First-principles data

1. MoAg (Cmmm, orthorhombic), +2% biaxial strain in the (100) plane, other dimensions held: RPBE near-Fermi-level density of states (DOS, window half-width ≈ 0.2 eV) 0.760 states/eV per atom, average vF 5.237 10⁵ m/s
2. Ba2SrTi3O9 (P4mm, tetragonal), +2.4% biaxial strain in the (001) plane: PET-OMAD-S (machine-learned potential) atomic volume 12.7 A^3/atom
3. GeSi3C3Sn (P3m1, trigonal): PBEsol atomic volume 14.0 A^3/atom
4. LiMnTaO4 (P4322, tetragonal): PBE+U atomic volume 12.1 A^3/atom